AlB2-type TiB2, scandium on the titanium site (Sc_{Ti}), substitution level 1/8 by PBE (remark: doubtful: it includes the strain energy of another functional's geometry) => ΔE_sub 0.68 eV
ordered In0.5Ga0.5Te [P-6m2, hexagonal], lead on the gallium site (Pb_{Ga}), substitution level 1/8 by PBE+D3(BJ) => a-axis length 4.246 angstrom, lattice parameter c 16.96 angstrom, average nearest-neighbor distance at the 4-coordinate dopant site 2.940 angstrom, ΔV_atom/V_atom 1.948 %
TiAg [P4/nmm], (110) surface, 6.0 Å film by WC => D(E) averaged from about 0.2 eV below to about 0.2 eV above E_F 1.206 states/eV per atom
ordered W0.5Mo0.5O3 [P4mm, tetragonal] by PBEsol => computed gap between the highest occupied and lowest unoccupied levels 0.175 eV
NaCdP [P63mc, hexagonal], neutral sodium vacancy defect (Vac_{Na}), 24-atom cell, chemical potentials of the pure elements by PBEsol+D3(BJ) (remark: doubtful: it includes the strain energy of another functional's geometry) => formation energy E_f 2.44 eV
ordered PbS0.5Se0.5 [R-3m, rhombohedral] by WC => computed gap between the highest occupied and lowest unoccupied levels 0.109 eV
PdNiSi2 [Pmm2, orthorhombic] by SCAN => D(E) averaged from about 0.4 eV below to about 0.4 eV above E_F 0.278 states/eV per atom
GeSi3 [P3m1] by r2SCAN+rVV10 => computed widest DOS gap near the Fermi level E_F 0.490 eV, computed gap between the highest occupied and lowest unoccupied levels 0.490 eV
TaP [P-6m2, hexagonal], zirconium on the tantalum site (Zr_{Ta}), biaxial ε_∥ = -1.2% on (0001), doping level 1/18 by WC => D(E) averaged from about 0.4 eV below to about 0.4 eV above E_F 0.231 states/eV per atom
In [I4/mmm], (101) surface, 8.3 Å film by PBE => average nearest-neighbour interatomic distance 3.295 angstrom, z_max − z_min of the slab's atomic positions 5.496 angstrom
Zr2TiN3 [P-3m1, trigonal], hafnium on the zirconium site (Hf_{Zr}), substitution level 1/8 by SevenNet-0 (machine-learned potential) => ΔE_sub -0.33 eV
MgZnTe2 [R3m], (11-20) surface, 6.6 Å film by r2SCAN => E_vac − E_VBM 5.71 eV
Si2GeSn [P3m1] by r2SCAN (remark: doubtful: the gap is so narrow that the bands may be crossed or inverted) => computed E_g^dir 0.070 eV
1T-NiTe2 [P-3m1] by MS2 => D(E) averaged from about 0.2 eV below to about 0.2 eV above E_F 0.506 states/eV per atom, mean Fermi speed 5.854 10⁵ m/s
VBC [P-6m2], (11-20) surface, 4.1 Å film by LDA (remark: doubtful) => D(E) averaged from about 0.2 eV below to about 0.2 eV above E_F 0.340 states/eV per atom
orthorhombic perovskite KNbO3, neutral oxygen vacancy defect (Vac_{O}) (6-fold site), 30-atom cell, chemical potentials of the pure elements by LDA (remark: doubtful: it includes the strain energy of another functional's geometry) => formation energy E_f 5.62 eV
TiPBr, neutral bromine vacancy defect (Vac_{Br}) in a sheet, 36-atom cell, chemical potentials of the pure elements by r2SCAN => formation energy E_f 2.79 eV
TiTaGe2Si2 [F222, orthorhombic] by PBEsol => E_form -0.50 eV per atom
(010) ZrSn2 surface [Fddd, orthorhombic], thickness t = 12.1 Å by LDA (remark: doubtful: it includes the strain energy of another functional's geometry) => surface energy 1.36 J m-2
Hf2Ti2NbC4N [Imm2, orthorhombic] by r2SCAN+rVV10 (remark: doubtful: it includes the strain energy of another functional's geometry) => energy relative to the composition-weighted average of Hf2Ti2NbN5 and Hf2Ti2NbC5 in their Imm2 forms -43.42 meV/atom
Ga2NP [Pmn21], (100) surface, 3.5 Å film by PBEsol => surface energy 0.52 J m-2
(100) HfO2 surface [P42/nmc, tetragonal], thickness t = 5.3 Å by vdW-DF-cx => computed E_g^dir 2.613 eV; vs expt.: bulk HfO2 (phase not stated): smallest direct gap 5.9 eV
CoNiSi2 [Pmn21], (100) surface, 6.3 Å film by PBEsol => average nearest-neighbour interatomic distance 2.208 angstrom, z_max − z_min of the slab's atomic positions 4.533 angstrom, shortest nearest-neighbor distance 2.174 angstrom
Li2PtH4 [I4/mmm, tetragonal], neutral hydrogen vacancy defect (Vac_{H}), 28-atom cell, chemical potentials of the pure elements by LAK (remark: doubtful: it includes the strain energy of another functional's geometry) => formation energy E_f 1.28 eV